Pd substituting for Rh in LaRhSb2 in C2/m (1 in 8) was studied in HSE06 (remark: doubtful: the cells may differ in a second way, such as a distortion that only some of them made, so their differences needn't come from the stated change), where its substitutional energy equals -0.3 eV. Within rSCAN, triclinic Pd₄AlGaS₆ in P1 (remark: doubtful: it includes the strain energy of another functional's geometry) is found to have a formation energy from the elements of -0.6 eV atom⁻¹. tetragonal Nb₈Pt in I4/mmm was studied in HSE06, where its DOS within ~0.2 eV of E_F equals 0.640 states/eV per atom. Antimony at the selenium position in tetragonal ordered Cd₀.₅Zn₀.₅Se in I4̄2d (1 in 16) was studied in r2SCAN (remark: doubtful), where its net spin magnetic moment per cell equals 0.333 Bohr magnetons and its maximum local spin moment equals 0.092 Bohr magnetons. A neutral vacancy on the phosphorus sublattice (site 2 of 6) in rhombohedral GaAl₆P₆As in R3m (42-atom cell, from the pure elements) was studied in PET-OMat-S (machine-learned potential), where its formation enthalpy equals 3.3 eV. Arsenic at the selenium position (site 3 of 4) in monoclinic Cd₅ZnS₂Se₄ in Cm (1 in 12) was studied in r2SCAN, where its lattice parameter a equals 15.71 angstrom, its unit cell dimension b equals 4.170 angstrom, its unit cell dimension c equals 10.10 angstrom, its average distance from the dopant site to its 4 nearest neighbors equals 2.543 angstrom and its lattice volume change on a per-atom basis equals -0.137 %. A neutral vacancy on the tungsten sublattice (site 2 of 3) in monoclinic ordered W₀.₇₅Mo₀.₂₅ in C2/m (32-atom cell, Mo-rich) was studied in r2SCAN+D3(BJ)-ATM (remark: doubtful), where its formation enthalpy equals 3.6 eV. Aluminum at the cobalt position in cubic ZrCo₄Au in F4̄3m (1 in 16) was studied in r2SCAN, where its substitutional energy equals -0.8 eV. Within r2SCAN, the (101̄1) surface plane of rhombohedral Pt₂Sn₃ in R3̄c (8.3 Å film) is found to have an average nearest-neighbor distance ⟨d_NN⟩ of 2.608 angstrom, a film thickness t from the outermost nuclear positions of 6.223 angstrom and a shortest interatomic distance of 2.589 angstrom. Within HSE06, a neutral vacancy on the iron sublattice in tetragonal LuFe₄Al₈ in I4/mmm (26-atom cell, from the pure elements) (remark: doubtful: it includes the strain energy of another functional's geometry) is found to have a formation enthalpy of 1.6 eV. rhombohedral Ni₂Se₃ in R3̄c was studied in r2SCAN+rVV10, where its cell volume per atom equals 17 A^3/atom. Ta3V3RhNi in R3 was studied in PET-OMat-S (machine-learned potential), where its B_0 equals 199 GPa.